PBEsol run on MnFePtPd [P4mm], fixed MnFePtNi cell finished: density of states within about 0.2 eV of the Fermi level = 0.925 states/eV per atom, mean Fermi velocity = 3.336 10⁵ m/s, spin polarisation near the Fermi level = -7.50 %, largest spin moment on one atom = 3.245 μB
PBEsol run on Cu2AuIn2 [P3m1], under biaxial strain of -2% in the (10-10) plane finished: density of states within about 0.2 eV of the Fermi level = 0.258 states/eV per atom, energy relative to the unstrained cell = 6.479 meV/atom, mean in-plane stress, positive in tension = -3.208 GPa
GFN1-xTB (tight binding) run on ordered Al0.5Ga1.5O3 [Cm], -1% axial strain in the [001] direction finished: volume = 11 Å³ per atom
r2SCAN run on Ba2TiSnO6 [Fm-3m], external pressure of 6 GPa finished: calculated band gap = 3.6 eV
PBEsol run on SrY2CoO5 [Immm], spins ferromagnetic finished: volume = 13 Å³ per atom
PBE run on ordered Sc0.6In0.4N [C2/m] (remark: doubtful: the differences between the cells may be largely numerical noise or rounding) finished: hole mass (harmonic mean over directions) = 0.513 m_e
PBEsol run on BST50 [P4/mmm], -1.5% axial strain in the [001] direction finished: volume = 12 Å³ per atom
PBE run on CdSnO3 [R32], -1.5% biaxial strain in the (11-20) plane finished: energy relative to the unstrained cell = 3.715 meV/atom, mean in-plane stress, positive in tension = -2.930 GPa